First-principles data

Q: What does revPBE0 give for FeRbO6I (space group P312) (pressure: 5 GPa)?
A: The magnetic moment is 0.2 μB per atom.

Q: What does PBEsol+SOC give for Fe2LaBaO6 (space group P4/mmm)?
A: The magnetic moment is 0.7 μB per atom.

Task: estimate the DFT (PBEsol) result for UNa2S3 (space group C2/m).
Answer: magnetic moment 0.3 μB per atom

Q: What does DFT-LDA give for NiCaO2 (space group P4/mmm) (pressure: 4 GPa) (remark: doubtful)?
A: The magnetic moment is 0.1 μB per atom.